Computed values

a-InGaZnO (In:Ga:Zn = 4:2:3), O atom (bonded to 1 In and 2 Zn; 3.35 Å from the defect) at an O vacancy holding one H (charge +1; as H on metal; the missing O was bonded to 3 In; nearest metals In at 2.1 Å, In at 2.2 Å, In at 2.4 Å, In at 3.1 Å and In at 3.2 Å)
functional: r²SCAN
remark: such values missed their lab check; a learned potential made the glass
¹⁷O C_Q: 5.78 MHz
EFG asymmetry parameter η: 0.62

a-InGaZnO4 obtained at a quenching rate of 3 K ps⁻¹, O atom (bonded to 4 In and 1 Zn; 2.56 Å from the defect) at an O vacancy holding one H (charge +1; as H on metal; the missing O was bonded to 2 In and 1 Ga; nearest metals Ga at 1.8 Å, In at 2.0 Å, In at 2.4 Å, Zn at 3.2 Å and Zn at 3.3 Å)
functional: r²SCAN
remark: such values missed their lab check; a learned potential made the glass
¹⁷O C_Q: -1.03 MHz
EFG asymmetry parameter η: 0.62

amorphous In-Zn oxide (In:Zn = 1:1), O atom (bonded to 2 In and 2 Zn; 3.23 Å from the defect) at an O vacancy holding one H (charge +1; as H on metal; the missing O was bonded to 3 In and 1 Zn; nearest metals In at 2.0 Å, In at 2.3 Å, In at 2.5 Å, Zn at 2.6 Å and Zn at 2.6 Å)
functional: HSE06 on r²SCAN geometries
remark: such values missed their lab check; a learned potential made the glass
¹⁷O C_Q: -2.22 MHz

a-InGaZnO (In:Ga:Zn = 4:1:1), O atom (bonded to 2 In and 1 Ga at 1.90 to 2.09 Å), defect-free, melt-quenched sample 3
functional: HSE06 on r²SCAN geometries
remark: such values missed their lab check; a learned potential made the glass
¹⁷O C_Q: 4.99 MHz

amorphous In-Ga-Zn oxide (In:Ga:Zn = 1:1:4), O atom (bonded to 4 Zn; 3.64 Å from the defect) at an O vacancy holding one H (charge -1; as H on metal; the missing O was bonded to 1 Ga and 2 Zn; nearest metals Ga at 1.9 Å, Zn at 2.0 Å, Zn at 2.5 Å, Zn at 3.5 Å and Zn at 3.6 Å)
functional: HSE06 on r²SCAN geometries
remark: such values missed their lab check; a learned potential made the glass; metals trap two of the electrons, and in HSE06 such forms are almost never as stable as charge +1; includes a lasting rearrangement of the glass
¹⁷O C_Q: 2.93 MHz

non-crystalline In-Zn oxide of metal composition In:Zn = 1:2, O atom (bonded to 2 In and 2 Zn at 1.93 to 2.32 Å), defect-free, melt-quenched sample 1
functional: r²SCAN with semicore states
remark: such values missed their lab check; a learned potential made the glass
¹⁷O C_Q: 1.73 MHz

a-InGaZnO (In:Ga:Zn = 1:4:1), O atom (bonded to 3 Ga; 2.63 Å from the defect) at interstitial H (charge -1; as H on metal; nearest metals Ga at 1.6 Å, Ga at 2.2 Å, Ga at 3.2 Å, Ga at 3.3 Å and In at 3.4 Å)
functional: r²SCAN
remark: such values missed their lab check; a learned potential made the glass; usually not the lowest form at this charge; includes a lasting rearrangement of the glass
¹⁷O C_Q: 4.68 MHz
EFG asymmetry parameter η: 0.18

a-InGaZnO (In:Ga:Zn = 1:3:2), O atom (bonded to 1 Ga and 2 Zn; to 1 Ga and 3 Zn without the defect; 1.80 Å from the defect) at an O vacancy holding one H (charge +1; as H on metal; the missing O was bonded to 1 In, 1 Ga and 2 Zn; nearest metals Ga at 1.8 Å, Zn at 1.9 Å, In at 2.4 Å, Zn at 2.6 Å and Ga at 3.6 Å)
functional: r²SCAN
remark: such values missed their lab check; a learned potential made the glass
¹⁷O C_Q: 4.38 MHz
EFG asymmetry parameter η: 0.21